clean Al(111), recoil ejection of Al from the surface, kick 25° from the outward normal at a random open azimuth to the Al atom, which has 9 Al-Al bonds to the surface and is outermost, 0.83 nm² cell at 0 K; r²SCAN; mean length of its Al-Al bonds to the surface (before the kick) 2.83 Å; Bader partial charge on the recoil aluminum atom before it is kicked 0.01 e; mean Bader charge on the bonded Al neighbors before the kick 0.00 e